{"formula": "gas-phase reaction Si(CH3)2(N(CH3)2)2 + Si(NH2)(OSiH3)3 → Si(CH3)2(NH2)(N(CH3)2) + Si(OSiH3)3(N(CH3)2)", "case": "second reactant: a molecular model of an amino group on oxide; surface modeled: silicon oxynitride", "xc": "ωB97X-D3(BJ)", "Si-N distance (reacting bond in the first reactant) [Å]": 1.73, "Si-N Mayer bond order (reacting bond in the first reactant)": 1.09, "Hirshfeld charge on the Si in the first reactant [e]": 0.43, "Si-N distance (reacting bond in the second reactant) [Å]": 1.70, "Si-N Mayer bond order (reacting bond in the second reactant)": 1.31, "Hirshfeld charge on the Si at the reaction site in the second reactant [e]": 0.58}
{"formula": "In-Ga-O in the amorphous phase (In:Ga at. ratio 2:1)", "case": "In atom (bonded to 6 O; to 7 O without the defect; 3.91 Å from the defect) at an O vacancy (charge +2; the missing O was bonded to 2 In and 1 Ga; nearest metals In at 2.0 Å, In at 2.1 Å, Ga at 2.4 Å, In at 2.9 Å and Ga at 3.4 Å)", "xc": "r²SCAN", "remark": "not checked against measurements; a learned potential made the glass; includes a lasting rearrangement of the glass; without the cell's charged background, about 0.2 eV higher per unit of positive charge; with the core hole its sign may differ", "initial-state In 1s binding-energy shift (relative to its element's mean in the defect-free film) [eV]": 0.25, "initial-state In 1s binding-energy shift (relative to the same atom without the defect) [eV]": 0.03}